{"compound": "ZnAgZr2", "space_group": "P4/mmm, no. 123", "method": "AM05", "density of states within about 0.2 eV of the Fermi energy [states/eV per atom]": 0.958, "Fermi-surface average of vF [10⁵ m/s]": 3.580}
{"compound": "Al2CuRh", "space_group": "P4/mmm, no. 123", "method": "WC", "density of states within about 0.2 eV of the Fermi energy [states/eV per atom]": 0.292, "Fermi-surface average of vF [10⁵ m/s]": 7.329}
{"compound": "Rh2TaHf3", "space_group": "P4/mmm, no. 123", "method": "r2SCAN meta-GGA", "density of states within about 0.2 eV of the Fermi energy [states/eV per atom]": 0.605, "direction-averaged Drude plasma frequency [eV]": 4.820, "ωp (basal plane) [eV]": 5.659, "Drude plasma frequency for light polarized along c [eV]": 2.377, "mean ρ0 × λ over crystal directions [10⁻¹⁶ Ω m²]": 11.52, "product of resistivity and electron mean free path in the ab plane [10⁻¹⁶ Ω m²]": 8.369}
{"compound": "CuTi2B2", "space_group": "Cmmm, no. 65", "method": "TPSS", "density of states within about 0.2 eV of the Fermi energy [states/eV per atom]": 0.412}
{"compound": "ordered Sn0.375Si0.125Ge0.5", "space_group": "Amm2, no. 38", "system": "(100) biaxial strain, ε∥ = +1%, ε⊥ = 0", "method": "optB88-vdW", "density of states within about 0.2 eV of the Fermi energy [states/eV per atom]": 0.091}
{"compound": "Pd2PtTi", "space_group": "P4/mmm, no. 123", "method": "r2SCAN meta-GGA", "remark": "doubtful: the average over energy may be far from the value at the Fermi level itself, and can even change the other way", "density of states within about 0.2 eV of the Fermi energy [states/eV per atom]": 0.350, "Fermi-surface average of vF [10⁵ m/s]": 2.669}
{"compound": "PbHfS3Te", "space_group": "P3m1, no. 156", "method": "rev-vdW-DF2", "density of states within about 0.2 eV of the Fermi energy [states/eV per atom]": 0.391}
{"compound": "PtRhMnSc", "space_group": "F-43m, no. 216", "method": "DFT (PBEsol)", "density of states within about 0.2 eV of the Fermi energy [states/eV per atom]": 0.451, "Fermi-surface average of vF [10⁵ m/s]": 4.304, "degree of spin polarisation around EF [%]": -30.35, "c11 [GPa]": 161.9, "c12 [GPa]": 173.9, "c44 [GPa]": 89.05}
{"compound": "Ni3AgN", "space_group": "Pm-3m", "system": "+3% biaxial strain in the (001) plane", "method": "r2SCAN+SOC", "density of states within about 0.2 eV of the Fermi energy [states/eV per atom]": 0.724, "highest spin magnetic moment among all atomic sites [μB]": 0.439, "largest single-atom μ_orb (magnitude) [μB]": 0.039}
{"compound": "Mo2RhCu", "space_group": "Pmmm", "system": "on the lattice of Mo2RhPt", "method": "DFT-LDA", "density of states within about 0.2 eV of the Fermi energy [states/eV per atom]": 0.713, "Fermi-surface average of vF [10⁵ m/s]": 4.268}
{"compound": "Cd2Ti", "space_group": "P4/nmm, no. 129", "system": "using the TiAg2 cell parameters", "method": "OFR2", "density of states within about 0.2 eV of the Fermi energy [states/eV per atom]": 0.640}
{"compound": "LiNi", "space_group": "R-3m", "system": "on the lattice of MgNi", "method": "MS0", "density of states within about 0.2 eV of the Fermi energy [states/eV per atom]": 0.394, "degree of spin polarisation around EF [%]": -30.93, "highest spin magnetic moment among all atomic sites [μB]": 0.787}
{"compound": "TaAuZn4", "space_group": "P6/mmm", "method": "DFT (PBEsol)", "density of states within about 0.2 eV of the Fermi energy [states/eV per atom]": 0.388, "VRH shear modulus G [GPa]": 47.96, "isotropic Young's modulus in the Voigt–Reuss–Hill (VRH) scheme [GPa]": 128.9, "c11 [GPa]": 233.3, "c12 [GPa]": 93.37, "c13 [GPa]": 87.41}
{"compound": "NbTa3AsSb3", "space_group": "Cm, no. 8", "method": "optB88-vdW", "density of states within about 0.2 eV of the Fermi energy [states/eV per atom]": 0.245}
{"compound": "In2CuAgNi2", "space_group": "P3m1, no. 156", "method": "r2SCAN+rVV10", "density of states within about 0.2 eV of the Fermi energy [states/eV per atom]": 0.448}
{"compound": "Hf4CO", "space_group": "P2/m, no. 10", "method": "DFT (PBEsol)", "density of states within about 0.2 eV of the Fermi energy [states/eV per atom]": 0.798, "VRH shear modulus G [GPa]": 87.73, "isotropic Young's modulus in the Voigt–Reuss–Hill (VRH) scheme [GPa]": 224.7, "νH": 0.281, "longitudinal wave velocity of the polycrystalline aggregate [km s⁻¹]": 4.658, "transverse elastic wave velocity in the polycrystal [km s⁻¹]": 2.573}
{"compound": "MgIn3O", "space_group": "Pm-3m", "system": "on the lattice of MgY3O", "method": "HSE06 hybrid DFT", "density of states within about 0.2 eV of the Fermi energy [states/eV per atom]": 0.316}
{"compound": "ZnAgPdPt", "space_group": "Pmmm, no. 47", "method": "HSEsol", "density of states within about 0.2 eV of the Fermi energy [states/eV per atom]": 0.277, "Fermi-surface average of vF [10⁵ m/s]": 8.556}
{"compound": "Pd", "space_group": "Fm-3m, no. 225", "system": "uniaxial strain ∥ [111]: -0.8%", "experiment": "unstrained Pd (Fm-3m): plasma energy = 6.5 eV (crystalline, Drude range up to 0.16 eV, damping 0.16 eV, optical), plasma energy = 5.67 eV (from infrared Drude fit, optical)", "method": "rSCAN", "density of states within about 0.2 eV of the Fermi energy [states/eV per atom]": 2.150, "Fermi-surface average of vF [10⁵ m/s]": 2.942, "direction-averaged Drude plasma frequency [eV]": 7.359, "ωp (basal plane) [eV]": 7.280, "Drude plasma frequency for light polarized along c [eV]": 7.513, "mean ρ0 × λ over crystal directions [10⁻¹⁶ Ω m²]": 4.422}
{"compound": "LaGe2", "space_group": "I41/amd, no. 141", "system": "using the LaSi2 cell parameters", "method": "TPSS", "density of states within about 0.2 eV of the Fermi energy [states/eV per atom]": 0.453}
{"compound": "Ga3V2Ti", "space_group": "Cmmm, no. 65", "system": "uniaxial strain ∥ [010]: -1.2%", "method": "HSE06 hybrid DFT", "density of states within about 0.2 eV of the Fermi energy [states/eV per atom]": 0.304, "strain energy Es [meV/atom]": 0.846, "axial stress under uniaxial loading (tensile positive) [GPa]": -1.453}
{"compound": "ZnGe", "space_group": "P-1, no. 2", "system": "using the AlGe cell parameters", "method": "HSEsol", "density of states within about 0.2 eV of the Fermi energy [states/eV per atom]": 0.438, "Fermi-surface average of vF [10⁵ m/s]": 7.799}
{"compound": "Ca2PdAu", "space_group": "Amm2", "method": "HSEsol+SOC", "density of states within about 0.2 eV of the Fermi energy [states/eV per atom]": 0.363, "Fermi-surface average of vF [10⁵ m/s]": 6.123}
{"compound": "BaPdGa", "space_group": "P-6m2", "method": "vdW-DF3-opt1", "density of states within about 0.2 eV of the Fermi energy [states/eV per atom]": 0.809, "Fermi-surface average of vF [10⁵ m/s]": 4.370}
{"compound": "RhYP", "space_group": "P-62m, no. 189", "method": "DFT (PBEsol)", "density of states within about 0.2 eV of the Fermi energy [states/eV per atom]": 0.690, "VRH shear modulus G [GPa]": 57.71, "isotropic Young's modulus in the Voigt–Reuss–Hill (VRH) scheme [GPa]": 154.1, "c11 [GPa]": 203.3, "c12 [GPa]": 113.4, "c13 [GPa]": 135.0}
{"compound": "Al7Ba2Ge", "space_group": "P-4m2, no. 115", "method": "AM05", "density of states within about 0.2 eV of the Fermi energy [states/eV per atom]": 0.233}
{"compound": "L12 Ru3Nb", "system": "-2.4% (111) biaxial strain", "method": "DFT (PBEsol)", "density of states within about 0.2 eV of the Fermi energy [states/eV per atom]": 1.025, "Fermi-surface average of vF [10⁵ m/s]": 5.138, "strain energy Es [meV/atom]": 34.16, "average in-plane stress (tensile positive) [GPa]": -16.76}
{"compound": "ZnAuPd", "space_group": "I4mm, no. 107", "system": "+1.5% (001) biaxial strain", "method": "DFT (PBEsol)", "density of states within about 0.2 eV of the Fermi energy [states/eV per atom]": 0.317, "Fermi-surface average of vF [10⁵ m/s]": 8.316, "strain energy Es [meV/atom]": 1.370, "average in-plane stress (tensile positive) [GPa]": 0.150}
{"compound": "In4BNP4", "space_group": "R3m, no. 160", "system": "using the Ga4BNP4 cell parameters", "method": "optB88-vdW", "density of states within about 0.2 eV of the Fermi energy [states/eV per atom]": 0.045}
{"compound": "Zr3Se4Te2", "space_group": "P-3m1", "method": "BEEF-vdW", "density of states within about 0.2 eV of the Fermi energy [states/eV per atom]": 0.224}
{"compound": "In2Pd", "space_group": "I4/mcm, no. 140", "system": "-0.8% (100) biaxial strain", "method": "MS0", "density of states within about 0.2 eV of the Fermi energy [states/eV per atom]": 0.360}
{"compound": "AuBaGe", "space_group": "P-6m2, no. 187", "method": "DFT-LDA", "density of states within about 0.2 eV of the Fermi energy [states/eV per atom]": 0.875, "Fermi-surface average of vF [10⁵ m/s]": 3.287, "direction-averaged Drude plasma frequency [eV]": 4.044, "ωp (basal plane) [eV]": 4.750, "Drude plasma frequency for light polarized along c [eV]": 1.983, "mean ρ0 × λ over crystal directions [10⁻¹⁶ Ω m²]": 15.65}